Simulation summary

Q: What does r2SCAN+rVV10 give for a free-standing (010) film of 6 cation layers cut from monoclinic (P21/c) HfO2 (at -3% biaxial strain, bare) (remark: not checked against measurements)?
A: The in-plane stress along the cell's 4.93 Å edge (of the equally strained bulk crystal, positive if tensile) is -9.23 GPa, the in-plane stress perpendicular to the cell's 4.93 Å edge (of the equally strained bulk crystal, positive if tensile) is -8.42 GPa, the in-plane shear stress magnitude along the cell's 4.93 Å edge (of the equally strained bulk crystal) is 3.05 GPa, the surface stress along the cell's 4.93 Å edge (positive if tensile) is -1.73 N/m, the surface stress perpendicular to the cell's 4.93 Å edge (positive if tensile) is 0.70 N/m and the magnitude of the shear surface stress along the cell's 4.93 Å edge is 0.23 N/m.

Q: What does r2SCAN+rVV10 give for a slab model of the antipolar orthorhombic Pbca ZrO$_2$ (100) surface (free-standing, 6 cation layers) (planes indexed in a 10.1 × 5.3 × 5.1 Å lattice, strained by -3% along both in-plane axes, bare surfaces) (remark: not checked against measurements)?
A: The in-plane stress along the cell's 4.93 Å edge (of the equally strained bulk crystal, positive if tensile) is -11.61 GPa, the in-plane stress perpendicular to the cell's 4.93 Å edge (of the equally strained bulk crystal, positive if tensile) is -13.29 GPa, the in-plane shear stress magnitude along the cell's 4.93 Å edge (of the equally strained bulk crystal) is 0.02 GPa, the surface stress along the cell's 4.93 Å edge (positive if tensile) is 3.35 N/m, the surface stress perpendicular to the cell's 4.93 Å edge (positive if tensile) is 5.00 N/m and the magnitude of the shear surface stress along the cell's 4.93 Å edge is 0.01 N/m.